DFT results

When the reaction HfCp(NMe2)3 → Hf(C5H5)(NMe2)2* + NMe2* (HfCp(NMe2)3 = (cyclopentadienyl)tris(dimethylamido)hafnium) at a full inhibitor layer of hexanethiol (bound by HexSH → C6H13S* + ½ H2; 6.1 per nm²) on bare W(110) (1.48 nm² cell) is calculated with rev-vdW-DF2//r2SCAN+rVV10 (remark: not checked against measurements; a structure isn't fully relaxed; a surface atom is drawn up, over an unknown barrier; from a constrained structure, not a true saddle), the transition-state energy relative to the separated reactants is 10.17 eV, the reaction barrier from the adsorbed state is 10.51 eV and the TS energy on the inhibited surface relative to that on the uninhibited surface, each at its best site is 12.55 eV.

We ran HSE06 on a silicon vacancy near the interface between SiO2 and Si0.75Ge0.25(110) strained to the Si lattice (z = 4.5 Å into Si0.75Ge0.25, with z = 0 at interface 2, site surrounded by 1 Ge and 3 Si nearest neighbours) (remark: one site in one model) and found that its net spin magnetic moment in charge state -2 is 0.00 Bohr magnetons and its minimum Si-Ge distance across the vacancy (q = -2) is 2.64 Å.

When SiGe (F-43m) with Bi on 1.56% of the Si sites (3.7×10²⁰ cm⁻³) (ordered alloy, periodic array of neutral dopants, at the undoped r2SCAN lattice, no spin-orbit coupling) is calculated with HSE06 on r2SCAN geometries (remark: not checked against measurements), the M_rms·V_cell for dopant scattering of electrons (q = 0.57 Å⁻¹, states 0.04 eV from E_c) is 57 eV Å³.

When the reaction Si-N + H2O → Si-OH + H-N of one molecule with one Si-N bond in amorphous Si36N22C28H54 (SiCN:H, [H] = 39 at.%) (at one 1.77 Å bond chosen for its low-energy transition state, attacked Si coordinated by 2 N and 2 C, leaving N by 1 H and 2 Si at 116° and 118° to that bond) is calculated with PBE0-D3(BJ) on r2SCAN+rVV10 geometries (remark: the glass is a bond-switching model), the calculated E_g(Γ) before the molecule arrives is 5.49 eV, the calculated E_g (supercell, Γ, pre-reaction complex) is 5.59 eV and the calculated Γ–Γ gap of the periodic cell in the product configuration is 5.60 eV.

When the etch reaction AlF3(s) + en(g) → AlF3(en)(g) (en = ethylenediamine) of bulk solid phase of AlF3 in R-3c is calculated with r2SCAN+rVV10, the overall reaction energy, normalised to the number of atoms removed is 1.24 eV.

When an extra Al atom in organosilicate glass (SiCOH), CH2 bridge fraction 25% (+3 charge state, Fermi level at the middle of the gap, averaged over supercells using the most stable site in each) is calculated with DD-PBE0 on r2SCAN geometries (remark: not checked against measurements; the glass is a bond-switching model), the solution energy referenced to the isolated Al atom is 1.51 eV.

When F-43m GaAs containing 8.1×10²⁰ cm⁻³ of Se_As defects (3.7% of As sites) (regularly spaced neutral dopants, constrained to the pristine r2SCAN cell, no SO coupling) is calculated with HSE06 on r2SCAN geometries (remark: this method missed its lab check), the calculated energy gap change due to doping, between the band edges of host character is -0.116 eV.

We ran PBEsol on the band of the Ge-Si stretch of SiH3 bonded to Ge (one mode per cell) at the reacting site after the step SiH3CH3(g) → SiH3* + CH3* (at neighbouring atoms of two dimers in one row (bare Ge and bare Ge)) on (2×1) Si(001) with H termination everywhere else (in-plane cell area of 2.4 nm²) (remark: not checked against measurements; the product may have lower forms; rough, from few k-points) and found that its IR band intensity per simulation cell (sum over both field directions parallel to the surface) is 0.4 km/mol.

We ran r2SCAN ΔSCF on the boron-oxygen pair (BSi–OC) in 4H-SiC in P6_3mc (4H polytype, charge +1, on the Si site with 4 C at 1.88 to 1.89 Å and the C site with 4 Si at 1.88 to 1.90 Å, atom: B with 3 C at 1.63 Å, part of the defect) (remark: such values missed their lab check, which had only other elements) and found that its B 1s core-level shift with respect to B_Si in the -1 charge state is 1.30 eV, its initial-state term of ΔE_B(B 1s) (reference: B on the Si site, defect charge -1) is 1.19 eV and its final-state contribution to the B 1s core-level shift relative to B on the Si site in charge state -1 is 0.11 eV.

We ran r2SCAN-D4//PBE0-D3(BJ) on the gas-phase reaction Zn(NiPr2)2 → Zn(NHiPr)(NiPr2) + propene (remark: not checked against measurements) and found that its ΔH_298K for the reaction is 78.8 kJ mol⁻¹.

We ran r2SCAN+rVV10 on Cu3 cluster adsorbed on monolayer MoS2 (without surface reaction) (remark: this method missed its lab check) and found that its energy of the heaped or upright form less the flat-lying form is -0.19 eV.

When a freestanding 0.68-nm-thick (100)-oriented thin film of cubic Mo3Al in Pm-3n (5 atomic layers thick, with two Al/Mo-terminated surfaces) is calculated with PBEsol on rescaled r2SCAN geometries (remark: not checked against measurements), the per-atom excess energy E_exc vs. bulk (0 K, extra atoms vs. Al metal) is 0.775 eV atom⁻¹ and the excess energy per unit nominal surface area at 0 K with metallic aluminum as the reference for surplus atoms is 2.82 J m-2.

When As on N's site next to F on N's site in wurtzite GaN in P63mc (charge +2) is calculated with r2SCAN (remark: such values missed their lab check, which had only other elements), the ΔE_B(Ga 2p) w.r.t. perfect bulk (initial-state approx., 1 atom, 1.6 Å from defect center) is 1.68 eV, the ΔE_B(Ga 2p) w.r.t. perfect bulk (initial-state approx., 1 atom, 2.4 Å from defect center) is 0.96 eV, the ΔE_B(Ga 2p) w.r.t. perfect bulk (initial-state approx., 1 atom, 2.6 Å from defect center) is 1.54 eV, the ΔE_B(Ga 2p) w.r.t. perfect bulk (initial-state approx., 1 atom, 2.7 Å from defect center) is 1.56 eV, the initial-state Ga 2p core-level binding-energy shift relative to the perfect crystal, averaged over 2 atoms 3.5 Å from the defect center is 0.72 eV and the ΔE_B(Ga 2p) w.r.t. perfect bulk (initial-state approx., 1 atom, 3.6 Å from defect center) is 1.45 eV.

We ran harmonic transition-state theory on optB88-vdW//rev-vdW-DF2 on the reaction Ni(Cp)* → Ni(cyclo[CCHCHCHCH])* + H* on Al/Ni-terminated NiAl(110) precovered with 3.2 I per nm² (0.94 nm² cell) (remark: the same calculation in rev-vdW-DF2 missed its lab check on clean surfaces' barriers; the barrier may be too high, as the path starts above the reactants' lowest state) and found that its log₁₀ of the forward rate constant k_f (s⁻¹) at 200 °C is -8.4, its log₁₀ of the forward rate constant k_f (s⁻¹) at 300 °C is -4.7, its log₁₀ of the forward rate constant k_f (s⁻¹) at 400 °C is -2.1 and its log10 of the site-normalized backward rate constant in s⁻¹ at unit coverages, 300 °C is 4.2.

When C on Si's site near the interface of nitrided SiO2 on the polar faces of 4H-SiC (5.8 Å into the 4H-SiC from interface 1, the Si face, (0001), of 4H-SiC against nitrided SiO2, at a site bonded to 4 C, Fermi level at the VBM of 4H-SiC, against graphite and Si) is calculated with HISS (remark: one site in one model; not checked against measurements), the E_f (q = +2) is 4.04 eV, the E_f (q = +1) is 3.69 eV, the E_f (q = 0) is 3.91 eV, the E_f (q = -1) is 7.69 eV and the E_f (q = -2) is 11.52 eV.

We ran r2SCAN on r2SCAN+rVV10 geometries on one HCl molecule in organosilicate glass (SiCOH) with CH3/Si = 1/3 (Si30C10O55H30 model) (bottleneck geometry for a single cell: centre to nearest atom of the empty glass 1.31 Å, shortest guest–glass separation H···H 2.37 Å) (remark: not checked against measurements; the glass is a bond-switching model; what the saddle joins is unconfirmed; a lower path may be missing; the top is approximate, as no saddle converged) and found that its overall permeation barrier along the optimal minimum-energy path (MEP) through the glass, referenced to the isolated gas species is 0.79 eV and its diffusion activation energy E_D (maximum along the most favourable pathway through the glass, measured from the most stable site) is 1.02 eV.